Calculated properties

the gas-phase reaction of RuCl4 with (CH3)3CNH2 to form Ru((CH3)3CNH)Cl3 by proton transfer and HCl elimination was studied in PBE0-D3(BJ)//ωB97X-D3(BJ) (remark: the same calculation in ωB97M-V missed its lab check on transition metals' reaction enthalpies; a ground state's spin is unsure), where its ΔH of reaction at 298 K equals -45.2 kJ mol⁻¹.

Within ωB97M-V//r²SCAN+rVV10, the reaction In(PEt3)2* + 3 F* → In vacancy + InF3(PEt3)2(g) at a top In atom (originally bonded to 6 F) on (01-12)-oriented InF3 surface (surface area of 1.17 nm² per cell) (remark: not checked against measurements; a state may be metastable; crowded by its periodic images) is found to have a ΔE_des of the etch product of 3.76 eV.